{"formula": "HfZrO4", "sg": "Pmmn", "case": "(100) surface, 5.3 Å film", "xc": "HSE06@PBE", "ionization energy [eV]": 5.68}
{"formula": "K2NiO2", "sg": "I4/mmm, #139", "xc": "DFT (PBE)", "shear modulus (Hill average) [GPa]": 14.59, "Young's modulus (Hill average) [GPa]": 37.22, "elastic constant C11 [GPa]": 40.04, "elastic constant C12 [GPa]": 15.97, "elastic constant C13 [GPa]": 17.65, "elastic constant C33 [GPa]": 76.62}
{"formula": "MnFePt6", "sg": "Fm-3m, #225", "xc": "PET-OMat-S (machine-learned potential)", "remark": "not the ground state", "volume [Å³/atom]": 15.0}
{"formula": "rhombohedral elemental bismuth", "xc": "PBEsol+D3(BJ)", "remark": "doubtful", "density of states within about 0.2 eV of the Fermi level [states/eV per atom]": 0.083}